First-principles data

tetragonal B<sub>2</sub>AsN (space group P-4m2, tetragonal)
functional: MACE-MPA-0 (machine-learned potential)
remark: doubtful: it relaxed to a cell whose proportions differ from the given one's by over 8%
volume per atom: 9 Å³/atom

tetragonal Pt<sub>4</sub>CoNi (space group P4/nmm, tetragonal), applied [110]–[001] shear of +4.5%
functional: DFT-PBEsol
net magnetization: 0.7 μ_B/atom

tetragonal Mn<sub>2</sub>PdAuSb<sub>2</sub> (space group P-4m2, tetragonal)
functional: DFT (LDA)
calculated band gap: 0.0 eV

tetragonal MgMnPt<sub>2</sub>N (space group P4/mmm, tetragonal)
functional: MACE-MPA-0 (machine-learned potential)
remark: not the ground state; without LO-TO splitting
highest Γ-point phonon frequency: 553 cm-1

Fe6CoPd2Ni3 (space group P4mm)
functional: PET-OMat-S (machine-learned potential)
remark: without LO-TO splitting
highest Γ-point phonon frequency: 268 cm-1

trigonal AlPSiS (space group P3m1, trigonal)
functional: DFT (LDA)
calculated minimum direct band gap: 1.825 eV

Cu2Cr3VS8 (space group R-3m)
functional: DFT-r2SCAN
net magnetization: 0.7 μ_B/atom

orthorhombic Pd<sub>4</sub>ZnAg<sub>2</sub> (space group Immm, orthorhombic), constrained to the Pd<sub>4</sub>Ag<sub>2</sub>Hg lattice
functional: PBEsol+DMFT
largest local d moment surviving at long times in the paramagnet: 0.017 Bohr magnetons
max. instantaneous d moment: 0.560 Bohr magnetons
effective mass enhancement: 1.016

rhombohedral Au<sub>2</sub>InSn<sub>4</sub> (space group R-3m, rhombohedral)
functional: DFT-HSE06
volume per atom: 26 Å³/atom

TaTiSi4 (space group P2/c), +1.5% biaxial strain in the (100) plane
functional: DFT-r2SCAN
longest center-to-vertex distance in the Ta coordination polyhedron: 3.303 Å
perpendicular strain ε<sub>⊥</sub> along the (100) normal: -0.664 %

trigonal Pb<sub>6</sub>SSe<sub>3</sub>Te<sub>2</sub> (space group P3m1, trigonal)
functional: PET-OMAD-S (machine-learned potential)
E<sub>form</sub>: -0.5 eV/atom

trigonal W<sub>3</sub>Si<sub>5</sub>C<sub>8</sub> (space group P3m1, trigonal)
functional: DFT-r2SCAN
volume per atom: 11 Å³/atom